Simulation summary

We ran r²SCAN+rVV10 on PtS (space group P42/m) (uniaxial strain ε = -4.5% along [110]) and found that its ΔE vs. the undeformed cell is 17.31 meV/atom and its uniaxial stress (+ tensile, − compressive) is -7.084 GPa.
When ZrRu2Si (space group Fm-3m) (uniaxial strain ε = -1% along [001]) is calculated with BLYP, the ΔE vs. the undeformed cell is 1.453 meV/atom and the uniaxial stress (+ tensile, − compressive) is -2.853 GPa.
We ran PET-MAD-S 1.6+D3(BJ) (machine-learned potential) on Sr2TeI2 (space group P-3m1) (+2% biaxial strain in the (0001) plane) and found that its ΔE vs. the undeformed cell is 3.378 meV/atom and its average in-plane stress (σxx + σyy)/2 (tensile > 0) is 0.649 GPa.
We ran r²SCAN on Y2BiO2 (space group I4/mmm) (under biaxial strain of -2.4% in the (100) plane) (remark: doubtful) and found that its ΔE vs. the undeformed cell is 7.570 meV/atom.